First-principles data

r²SCAN+rVV10 predicts that a single Mg adatom at a close-packed step on vicinal Rh(100) (remark: the program warned about an electronic state; the slab's magnetism may be an artefact) has an energy at the step's foot relative to the terrace of -0.417 eV. RPBE gives an isolated Ti adatom at the B-type step (triangular microfacet) on Co(0001) an energy at the step's foot relative to the terrace of -0.435 eV. r²SCAN+rVV10 gives a single Nb adatom at a close-packed step on vicinal Ta(110) (remark: the program warned about an electronic state; the slab's magnetism may be an artefact) an energy at the step's foot relative to the terrace of -1.246 eV. GGA-PBEsol predicts that a single Ti adatom at a type-A step edge (square microfacet) of Hf(0001) has an energy at the step's foot relative to the terrace of -0.835 eV. r²SCAN+rVV10 predicts that a single Zr adatom at a B step (with a triangular microfacet) of Al(111) (remark: the adatom is metastable, as it's lower once it enters or rearranges the surface) has an energy at the step's foot relative to the terrace of -1.169 eV. GGA-PBEsol gives a single Sb adatom at a type-A step edge (square microfacet) of Zn(0001) an energy at the step's foot relative to the terrace of -1.063 eV. GGA-PBEsol predicts that an isolated Co adatom at the B-type step (triangular microfacet) on Au(111) has an energy at the step's foot relative to the terrace of -0.811 eV. r²SCAN+rVV10 predicts that a single Mn adatom at an A step (with a square microfacet) of Ru(0001) (remark: the slab's magnetism may be an artefact) has an energy at the step's foot relative to the terrace of -0.926 eV.